Formula  Symmetry  Method  Lowest optical phonon at the zone centre (negative if imaginary) [cm⁻¹]
trigonal indium gallium antimonide (InGaSb2)  P3m1  DFT (PBE)  32.80
tetragonal intermetallic TaNbRu2  P4/mmm  r2SCAN meta-GGA  109.7
monoclinic gallium aluminum sulfide (GaAlS3)  C2/m  DFT (PBEsol)  -56.01
orthorhombic sodium gold cadmium germanide (NaAu2CdGe2)  Imm2  DFT (PBE)  35.09
GaAlPSb  P3m1  DFT (PBEsol)  51.17
trigonal Se1 Te1 Zn2  P3m1  DFT (PBEsol)  41.64
HfW2TiO8  Cmmm  PET-MAD-S 1.6 (machine-learned potential)  91.72
monoclinic Mo1 S3 Se3 W2  Cm  MACE-MPA-0+D3(BJ) (machine-learned potential)  74.32
SrCa3O4  C2/m  MACE-MPA-0+D3(BJ) (machine-learned potential)  139.6
trigonal Ge2 Se2 Sn1 Te1  P3m1  DFT (PBE)  49.76
tetragonal intermetallic MnFeNi2  I-4m2  MEAM (force field)  183.5
W6C5  C2/m  DFT (PBEsol)  101.6
monoclinic intermetallic PtCu5  C2/m  MACE-MPA-0 (machine-learned potential)  87.16
monoclinic Sb4 Se3 Te3  C2/m  DFT (PBEsol)  34.88
orthorhombic zirconium tin sulfide (ZrSnS4)  Imma  MACE-MPA-0+D3(BJ) (machine-learned potential)  44.77
rhombohedral indium gallium sulfide (InGaS2)  R3m  PET-OMat-S+D3(BJ) (machine-learned potential)  44.26
HfTiN  Cmmm  PET-OMat-S (machine-learned potential)  60.46
rhombohedral lead tin iodide (PbSnI6)  R3  PET-OMAD-S+D3(BJ) (machine-learned potential)  31.44
HgZn2Te3  P3m1  DFT (PBEsol)  23.85
monoclinic intermetallic RuCo  P2/m  MACE-MPA-0 (machine-learned potential)  104.2
monoclinic S1 Se3 Sn2  Pc  PET-OMat-S+D3(BJ) (machine-learned potential)  59.78
monoclinic scandium copper indium oxide (ScCu2InO4)  C2/m  MACE-MPA-0 (machine-learned potential)  80.60
monoclinic indium gallium telluride (InGa5Te6)  Cm  SevenNet-0+D3(BJ) (machine-learned potential)  30.28
monoclinic Pt1 S2 Se2 Sn1  C2/m  SevenNet-0+D3(BJ) (machine-learned potential)  53.17